* low-cristobalite SiO2 (101) facet terminated by single silanols at 4.9/nm², C atom (bonded to H, 2 C and Sc; C-C 1.42 Å, C-Sc 2.46 Å; one of 8 alike) of intact adsorbed Sc(MeCp)3, coverage 0.61 per nm²: r2SCAN on r2SCAN+rVV10 geometries (remark: partly dissociated, with a bond stretched by over 18%) ground-state Bader charge of C -0.18 e, atoms-in-molecules (AIM) charge on C with the core vacancy present and its charge counted -1.29 e, Bader electrons gained by the adsorbate upon core-hole creation (overestimates the charge transfer) 0.07, initial-state C 1s CLS range over like atoms (max − min) 0.12 eV